formula, space group, theory, result
AgYbFr2F6, Fm-3m, r²SCAN, F 2p orbital occupancy per atom 5.7; VBM-referenced center of mass of the occupied F 2p partial DOS -3.40 eV
HoVO3, P21/c, r2SCAN+U, Ho 5d orbital occupancy per atom 1.2; VBM-referenced center of mass of the occupied Ho 5d partial DOS -4.79 eV; V 3d orbital occupancy per atom 3.1; VBM-referenced center of mass of the occupied V 3d partial DOS -2.47 eV; O 2p orbital occupancy per atom 5.0; VBM-referenced center of mass of the occupied O 2p partial DOS -4.23 eV
terbium monobromide (TbBr), R-3m, r2SCAN+rVV10, Tb 5d orbital occupancy per atom 2.0; VBM-referenced center of mass of the occupied Tb 5d partial DOS -1.92 eV; Br 4p orbital occupancy per atom 5.3; VBM-referenced center of mass of the occupied Br 4p partial DOS -4.55 eV
Ba5Ge2As, I4/mcm, r²SCAN, Ba 5p orbital occupancy per atom 6.0; VBM-referenced center of mass of the occupied Ba 5p partial DOS -14.33 eV; Ge 4s orbital occupancy per atom 1.7; VBM-referenced center of mass of the occupied Ge 4s partial DOS -7.63 eV; Ge 4p orbital occupancy per atom 4.0; VBM-referenced center of mass of the occupied Ge 4p partial DOS -1.45 eV
Ca5Si2Bi, I4/mcm, r²SCAN, Si 3p orbital occupancy per atom 4.1; VBM-referenced center of mass of the occupied Si 3p partial DOS -1.99 eV; Bi 6s orbital occupancy per atom 1.8; VBM-referenced center of mass of the occupied Bi 6s partial DOS -11.07 eV; Bi 6p orbital occupancy per atom 4.9; VBM-referenced center of mass of the occupied Bi 6p partial DOS -2.56 eV
Na2Au2UTe4, C2/m, r2SCAN+rVV10, Au 5d orbital occupancy per atom 9.8; VBM-referenced center of mass of the occupied Au 5d partial DOS -4.44 eV; U 6d orbital occupancy per atom 2.6; U 5f orbital occupancy per atom 3.0; VBM-referenced center of mass of the occupied U 5f partial DOS -0.94 eV; Te 5s orbital occupancy per atom 1.8
CoFr2Cl6, Fm-3m, r2SCAN+U+rVV10, Co 3d orbital occupancy per atom 7.2; VBM-referenced center of mass of the occupied Co 3d partial DOS -3.46 eV; Cl 3p orbital occupancy per atom 5.5; VBM-referenced center of mass of the occupied Cl 3p partial DOS -1.37 eV
CuGa5O8, F-43m, r²SCAN, Cu 3d orbital occupancy per atom 9.7
Bi3Sr2Ba3, P6_3/mcm, r2SCAN+rVV10, Ba 5p orbital occupancy per atom 6.0; VBM-referenced center of mass of the occupied Ba 5p partial DOS -14.20 eV; Bi 6s orbital occupancy per atom 1.8; VBM-referenced center of mass of the occupied Bi 6s partial DOS -10.32 eV; Bi 6p orbital occupancy per atom 4.9; VBM-referenced center of mass of the occupied Bi 6p partial DOS -1.84 eV
Ca5Sn2As, I4/mcm, r²SCAN, Sn 5s orbital occupancy per atom 1.6; VBM-referenced center of mass of the occupied Sn 5s partial DOS -7.05 eV; Sn 5p orbital occupancy per atom 4.1; VBM-referenced center of mass of the occupied Sn 5p partial DOS -1.56 eV; As 4s orbital occupancy per atom 1.8; VBM-referenced center of mass of the occupied As 4s partial DOS -10.13 eV
Bi7O20P4, P-1, r²SCAN, O 2p orbital occupancy per atom 4.9; VBM-referenced center of mass of the occupied O 2p partial DOS -5.39 eV
KF5, P-1, r²SCAN, K 3p orbital occupancy per atom 6.0; VBM-referenced center of mass of the occupied K 3p partial DOS -9.57 eV; F 2p orbital occupancy per atom 5.1; VBM-referenced center of mass of the occupied F 2p partial DOS -2.26 eV